RPBE predicts that Ir_3 on clean NiAl(110) (not reacted with the substrate) (remark: the same calculation in r2SCAN+rVV10 missed its lab check) has an energy of the heaped or upright form less the flat-lying form of 1.63 eV.
transition-state theory on ωB97M-V//r²SCAN+rVV10 predicts that Si2H6 adsorbed on (110) face of silicon in which every outermost atom carries one hydrogen atom (cell footprint 1.25 nm²) (remark: not checked against measurements) has a base-10 logarithm of the rate constant for desorption of the intact molecule in s⁻¹ at 150 °C of 12.5 and a base-10 logarithm of the rate constant for desorption of the intact molecule in s⁻¹ at 250 °C of 13.0.
r²SCAN+rVV10 predicts that the etch step *Hf + *OH + HBr(g) → *Hf-Br + H2O(g) (HBr turning OH into H2O) on aminated m-HfO₂(001) with 3.8 bridging NH₂ and 3.8 bridging OH per nm² (simulation cell with a 1.06 nm² cross-section parallel to the surface) (remark: not checked against measurements; a lower path may exist; other bonds change too; the surface is metastable, as it has a lower form) has a backward barrier from the adsorbed product state of 1.27 eV and an overall barrier including desorption (largest rise from any state to a later one) of 2.31 eV.
ωB97X-D3(BJ) gives gaseous WF5(OH)⁺ (doublet, cation of: pentafluoro(hydroxo)tungsten) a highest Hirshfeld spin population among the fluorine atoms of 0.02 and a Hirshfeld N_α − N_β for the hydroxo ligand of 0.96.
transition-state theory on r²SCAN+rVV10 gives the etch step (*CH2)(*O)2SiF + H(g) → (*O)2SiHF + *CH2• (H• breaking the Si-C back bond, from the Si side; CH2 in place of one of the site's O neighbours) on α-cristobalite SiO₂(101) with 4.9 single Si-OH groups per nm² (simulation cell with a 1.63 nm² cross-section parallel to the surface) (remark: this method missed its lab check on barriers; semilocal DFT tends to lower or remove radicals' barriers) a lg(r/s⁻¹) per free surface site at 25 °C, starting from the gas at a pressure of 1 Torr of -9.3, a lg(r/s⁻¹) per free surface site at 250 °C, starting from the gas at a pressure of 1 Torr of -3.3 and a lg(r/s⁻¹) per free surface site at 600 °C, starting from the gas at a pressure of 1 Torr of -0.2.
PBEsol predicts that the ledge along [011] on the (100)-oriented surface of Ir (iridium) (Fm3̄m) (vicinal (5 1̄ 1), 6.8 Å terraces, step height 1 ML, no reconstruction, Ir site with CN = 10 for r_cut = 3.25 Å) has a displacement u_⊥ from the bulk lattice site (normal to the vicinal plane, positive outwards) of 0.07 Å, an average relative bond-length change Δd/d_bulk of -0.3 % and an occupied d-band center relative to the Fermi level of -3.37 eV.
ωB97M(2)//PBE0-D3(BJ) gives the gas-phase reaction Ga(NEt2)3 → GaH(NEt2)2 + EtN=CHMe (remark: not checked against measurements) a ΔH^‡(298 K), single step of 167.5 kJ mol⁻¹.
ωB97M-V//PBE0-D3(BJ) gives the gas-phase reaction Sr(allyl)2 → Sr(allyl) + allyl (remark: not checked against measurements) a BDE at 298 K of 244.7 kJ mol⁻¹, a reaction Gibbs energy, Δ_rG, at T = 298 K and p = 1 bar of 194 kJ mol⁻¹, a reaction Gibbs energy, Δ_rG, at T = 500 K and p = 1 bar of 158 kJ mol⁻¹ and a reaction Gibbs energy, Δ_rG, at T = 700 K and p = 1 bar of 122 kJ mol⁻¹.
r2SCAN gives an O atom (bonded to 1 Ga and 2 Zn; 3.16 Å from the defect) at interstitial H (charge -1; as a hydroxyl; nearest metals Ga at 2.6 Å, Zn at 2.6 Å, Zn at 2.7 Å, In at 3.0 Å and Ga at 3.2 Å) in amorphous InGaZnO₄ (remark: not checked against measurements; a learned potential made the glass; it may ionize in a larger cell; metals trap two of the electrons, and in HSE06 such forms are almost never as stable as charge +1; includes a lasting rearrangement of the glass; without the cell's charged background, about 0.2 eV higher per unit of positive charge; with the core hole its sign may differ) an O 1s XPS binding energy shift (initial-state approximation) referenced to the mean of all O sites in the defect-free film of -0.04 eV and a change in the atom's initial-state O 1s binding energy on introducing the defect of -0.06 eV.
optB88-vdW//rev-vdW-DF2 predicts that the reaction MoH2Cp2* + O* → MoH2(cyclo[CCHCHCHCH])(Cp)* + OH* on Mo(110) precovered with 11.4 O per nm² (1.75 nm² of surface per periodic cell) (remark: the same calculation in rev-vdW-DF2 missed its lab check on clean surfaces' barriers; the layer has a lower arrangement that the search missed; the layer rearranges into a higher form than its reference, and a lower one may exist; it binds differently on the clean surface; the clean surface's cell may differ in width) has a transition-state destabilisation relative to the clean surface, both energies referenced to the gas (positive = less stable) of 3.25 eV.
HSE06 gives N on O's site in hexagonal La2O3 (P-3m1) (in its lowest form at each charge) (remark: the supercell may bias an open shell's anisotropy; not checked against measurements) a formation energy relative to the unstrained crystal at -1.5% hydrostatic volume strain, defect charge 0 of 37 meV, a formation energy relative to the unstrained crystal at +1.5% hydrostatic volume strain, defect charge 0 of -35 meV, a formation enthalpy change of the defect in charge state 0 with -2% equibiaxial strain in the (001) plane of 60 meV, a formation enthalpy change of the defect in charge state 0 with +2% equibiaxial strain in the (001) plane of -64 meV, a change in defect formation energy at -1% strain under uniaxial stress along [100], charge state 0 of 8 meV and a change in defect formation energy at +1% strain under uniaxial stress along [100], charge state 0 of -3 meV.
B2GP-PLYP-D3(BJ)//ωB97X-D3(BJ) predicts that the gas-phase dissociation SiClBrI2 → SiClI2 + Br (remark: not checked against measurements) has a D_0 of 3.63 eV.
PBEsol gives ZrO₂ in the tetragonal P42/nmc phase with 6.25% cerium substitution on the cation sublattice (film constrained in plane to the (001) net of the polar phase, biaxially strained by -2%, own lowest-energy orientation, alloy modeled by one Zr₃₀Ce₂O₆₄ SQS) (remark: the same calculation in r2SCAN+rVV10 missed its lab check) an average clamped static dielectric constant of 40.0, a static permittivity normal to the film at fixed strain, with its fourfold axis in the film's plane of 51.5, a minimum principal static dielectric constant (clamped, constant strain) of 21.4, an intermediate principal clamped static permittivity ε^S of 47.1 and a highest principal static relative permittivity at constant strain of 51.5.
ωB97X-D3(BJ) predicts that gaseous GaCl2(NHtBu) (name: (tert-butylamido)dichlorogallium) has a ZPE correction of 3.853 eV.
HSE06 + one-dimensional multiphonon theory gives a nearest-neighbor V_Ge–Hᵢ pair in diamond-cubic germanium (total spin moment of 1 μB in the -2 charge state and 0 μB in the -3 charge state) (remark: less sure for a partly filled level; from an extrapolated curve; other routes probably dominate; such values missed their lab check badly, and real capture can be far faster) an electron capture cross section by direct multiphonon emission at 300 K for the defect in charge state -2 of 1.7e-17 cm², an electron capture cross section by direct multiphonon emission at 150 K for the defect in charge state -2 of 1.5e-18 cm², an electron capture cross section by direct multiphonon emission at 450 K for the defect in charge state -2 of 4.4e-17 cm², an electron trapping coefficient at 300 K via direct multiphonon emission, trap charge state -2 prior to capture of 4.3e-10 cm³/s and an activation energy of the electron capture cross-section near 300 K, charge state -2 of 0.07 eV.
r²SCAN + defect scattering theory predicts that the point defect Mg_Au in Au (gold) (Fm3̄m) (remark: spin-orbit coupling would change it) has a dilute-limit defect resistivity per at.% of 1.32 μΩ cm per at.%.
PBEsol gives Cu-site Ag impurity at the 60° dislocation (b = 1/2⟨110⟩) in Cu (copper) (Fm3̄m) (Burgers vector b = 1/2⟨110⟩, ξ = ⟨110⟩, glide on (111), linear defect density of 1 per 7.6 Å) (remark: the same calculation in r2SCAN missed its lab check) an E_b to the dislocation, positive if attractive of 0.28 eV.
LDA predicts that wurtzite GaN with 4.17% Ca and 4.17% Si on the cation sublattice (zero pressure, one Ga₄₄Ca₂Si₂N₄₈ SQS, single-domain state) (remark: not checked against measurements) has an e33 piezoelectric coefficient of 0.84 C/m², an e31 piezoelectric coefficient of -0.46 C/m², an e15 piezoelectric coefficient of -0.34 C/m² and an effective piezoelectric stress coefficient e31,f of a clamped film of -0.69 C/m².
r2SCAN gives a Si dangling bond (backed by three O) with added Cl near the interface of SiO2 on Si(110) (4.3 Å into the a-SiO₂ from interface 2) (remark: one site in one model; the site was built around H, so may be tight; a lower structure may be missing; not checked against measurements) a reaction energy ΔE for passivation with a reservoir of Cl₂ molecules (Fermi level in the middle of the silicon band gap, negative when exothermic) of -3.36 eV and a ΔE_rxn for passivation (HCl in, 1/2 H₂ out, E_F at Si midgap, neg. = exothermic) of -2.39 eV.
dielectric-dependent r²SCAN hybrid on r²SCAN geometries predicts that Be_In substitutional defect at a 90° Shockley partial with In core in InP (indium phosphide) (F4̄3m) (Burgers vector 1/6⟨112⟩, line along ⟨110⟩, glide plane (111), core structure: glide set, with the double-period reconstruction, one defect per 16.7 Å of line) (remark: the same calculation in r2SCAN missed its lab check in Si; includes the potential of a charged line, which depends on the cell) has a binding energy of the defect to the dislocation, positive for attraction, Fermi level 64% of the way from VBM to CBM, charge state +1 at the core vs -1 in the bulk of 0.63 eV.
DD-RSH-CAM predicts that As on Mo's site in 3R-MoS2 (R3m) (remark: a charge may not be stable; this method missed its lab check) has a (-/2-) charge transition level above the VBM of 1.33 eV and a (-/2-) charge transition level below the CBM of 0.05 eV.
LAK ΔSCF on r²SCAN geometries predicts that a Zn atom (neighbours O at 1.97, 1.98 and 2.03 Å; H at 1.68 Å; nearest metal Zn at 2.91 Å; 1.68 Å from the defect) at an O vacancy holding one H (charge +1; as H on metal; the missing O was bonded to 1 In and 3 Zn; nearest metals Zn at 2.0 Å, Zn at 2.0 Å, In at 2.4 Å, Zn at 2.4 Å and Zn at 3.2 Å) in amorphous In-Zn oxide (In:Zn = 1:3) (remark: not checked against measurements; a learned potential made the glass; without the cell's charged background, about 0.2 eV higher per unit of positive charge) has a ΔBE(Zn 2p) relative to the Zn mean in the defect-free film of 0.41 eV.
r²SCAN-D4//ωB97X-D3(BJ) predicts that the gas-phase dissociative electron attachment e⁻ + RhCp(CNMe) → Rh(CNMe)⁻ + Cp (CNMe: methyl isocyanide) (remark: not checked against measurements; a ground state's spin is unsure) has a thermochemical onset at 0 K of 2.04 eV.
ωB97X-D3(BJ) (ωB97X-V for some structures) gives the gas-phase ligand exchange Ru(Me-amd)2(CO)2 + BH3 → RuH(Me-amd)(CO)2 + BH2N(C(CH3)(NCH3))(CH3) (Me-amd: N,N'-dimethylacetamidinate) an entropy of reaction at 298 K and 1 bar of 48.6 J/(mol K) and a ZPE correction to ΔH_rxn of 9.5 kJ mol⁻¹.